Calculated properties

- tetragonal MgInGaS₄ (magnesium indium gallium sulfide) (space group P4₁22, no. 91): r2SCAN+rVV10 ΔEf -1.04 eV/atom
- monoclinic Y₂O₂(O₂) (space group C2/m, no. 12), Hᵢ center: derived from the study of a defect (r2SCAN, against HSE06's band edges), and from the study of self-trapping (r2SCAN, with the carrier's self-interaction removed) energy change on substituting a proton for a hole -0.43 eV
- cubic Ca₃SnSe₄ (calcium tin selenide) (space group Pm-3m, no. 221): r2SCAN+rVV10 magnetization M 0.00 μB/atom
- cubic HfRh₃B (hafnium rhodium boride) (space group Pm-3m, no. 221), (221) slab: r2SCAN+rVV10 work function Φ 4.57 eV